Computed values

In2O3 (space group Ia-3) with 6.25% of the In atoms replaced by Ta (1.9×10²¹ cm⁻³), charge-neutral periodic doping, site bonded to 6 oxygen atoms, cell fixed to the undoped r2SCAN lattice, dopant site symmetry 2, no spin-orbit interaction by HSE06 on r²SCAN geometries (remark: this method missed its lab check; another form is close in energy, and other methods may prefer it) => calculated change in the band gap (undoped host with as many electrons in jellium) -0.370 eV, rise of the absorption edge (undoped host with as many electrons in jellium) 2.156 eV, optical effective mass (undoped host with as many electrons in jellium) 0.656 m_e, unscreened plasma energy (undoped host with as many electrons in jellium) 2.83 eV
gas-phase ion-pair formation e⁻ + Zn(SiMe3) → Zn⁺ + SiMe3⁻ + e⁻ by PBE0-D3(BJ)//ωB97X-D3(BJ) (remark: not checked against measurements) => thermochemical threshold energy at 0 K 9.22 eV
clean molybdenum (110) surface, reaction Mo(NtBu)2(NMe2)2 → Mo(NtBu)(NMe2)2* + NtBu* (Mo(NtBu)2(NMe2)2 = bis(tert-butylimido)bis(dimethylamido)molybdenum) at a full inhibitor layer of butylphosphonic acid (bound by BuPO3H2 → PC4H10O3* + ½ H2; 5.9 per nm²), lateral cell area 1.54 nm², under 10 Pa of gas by transition-state theory on r²SCAN+rVV10 (remark: not checked against measurements; a structure isn't fully relaxed; a surface atom is drawn up, over an unknown barrier; from a constrained structure, not a true saddle; its electronic state is in doubt; with estimated vibrations) => log10 of the prefactor of the reaction from the adsorbed state in s⁻¹ (250 °C) 9.5, log10 of the rate constant of the reaction from the adsorbed state in s⁻¹ (250 °C) -65.3
otherwise clean Si(001)-2×1, with its top layer of Ge, reaction GeH3* → GeH2* + H* (decomposition of an adsorbed fragment; the group's H moves to a surface Ge atom that is three or more bonds from its site, and its Ge atom bonds to a surface Ge atom that is two bonds from its site) at the two atoms of one dimer (Ge-GeH3 and Ge-H), 2.36 nm² cell by r²SCAN+rVV10 (remark: not checked against measurements; a state with two lone dangling bonds may have a lower, spin-polarized form) => reaction energy -0.09 eV
Ti(NH)I* dissociation to Ti(NH)* + I* on the TiN(100) surface exposing both N and Ti by rev-vdW-DF2 => Ti-I distance in the transition state (breaking bond) 4.15 Å, magnitude of the transition state's imaginary frequency (rigid slab) 7 cm-1, net Bader charge on the adsorbate in the transition state -0.44 e, zero-point correction to the forward barrier -0.02 eV
monoclinic (P21/c) Hf0.5Zr0.5O2 with Sc on 6.25% of the cation sites and compensating vacancies on 1.56% of the O sites, clamped to the polar phase's (001) plane at -3% biaxial strain, in its own lowest orientation, one quasi-random Hf15Zr15Sc2O63 cell by LDA (remark: not checked against measurements) => mean static permittivity (at fixed strain) 17.2, static permittivity normal to the film (at fixed strain, with its long axis along the film's normal and its twofold axis in the film's plane) 15.0, mean optical permittivity 5.15, lowest principal static permittivity (at fixed strain) 14.8, middle principal static permittivity (at fixed strain) 17.9, highest principal static permittivity (at fixed strain) 18.9
product complex of the gas-phase ligand exchange Ru(acac)2(CO)2 + Si2H6 → RuH(acac)(CO)2 + CH3C(O)CHC(CH3)OSiH2SiH3, singlet; acac: acetylacetonate by ωB97X-D3(BJ) => Ru-O distance (bond that the reaction breaks) 2.17 Å, Ru-O Mayer bond order (bond that the reaction breaks) 0.19, Si-H distance (bond that the reaction breaks) 3.75 Å, Si-H Mayer bond order (bond that the reaction breaks) 0.00, Ru-H distance (bond that the reaction forms) 1.58 Å, Ru-H Mayer bond order (bond that the reaction forms) 0.91
low-density a-InGaZnO4 (ρ = 4.75 g/cm³), mean spectrum of 32 random O atoms, 1 eV-broadened spectrum of the pristine material, energy-calibrated to the exp. ZnO peak by r²SCAN with a full core hole (remark: not checked against measurements; a learned potential made the glass) => peak cross-section of the O K-edge absorption (the only peak) 0.93 Mb
α-quartz GeO2 (P3_121, No. 152), F substituting for O, charge 0, spin 1/2, about C1 symmetry, nucleus: O with 2 Ge at 1.74 to 1.77 Å, 1.77 Å from the atom with the most spin by r²SCAN on HSE06 geometries (remark: this charge is never the stable one) => quadrupole coupling eQVzz/h of ¹⁷O -6.49 MHz, net spin on the atom (in its Voronoi cell) 0.123 electrons
gaseous InS⁺, triplet, cation of: indium monosulfide by ωB97X-D3(BJ) => Hirshfeld charge on the In atom 0.75 e, Hirshfeld charge on the S atom 0.25 e, Hirshfeld spin population on the In atom 0.04, Hirshfeld spin population on the S atom 1.97
clean ruthenium (0001) surface, reaction RuO4 → RuO3* + O* at a full inhibitor layer of HCOOH (bound by HCOOH → CHO2* + ½ H2; 7.6 per nm²), 1.57 nm² supercell by r²SCAN+rVV10 (remark: not checked against measurements; other bonds change too; the top may be a constrained point on the way into the layer) => transition-state energy (relative to the separated reactants) -0.55 eV, shift of the transition-state energy by the inhibitor (inhibited less uninhibited surface, each at its best site) 4.71 eV
monoclinic HfO2 (P21/c), Si on Hf's site, charge -2 by PBEsol => distance from Si to O (the 5th nearest O) 2.67 Å, stretching force constant between Si and O (the 5th nearest O) -0.1 eV/Å², distance from Si to O (the 6th nearest O) 2.67 Å, stretching force constant between Si and O (the 6th nearest O) 0.2 eV/Å², distance from Si to O (the 7th nearest O) 2.73 Å, stretching force constant between Si and O (the 7th nearest O) 0.2 eV/Å²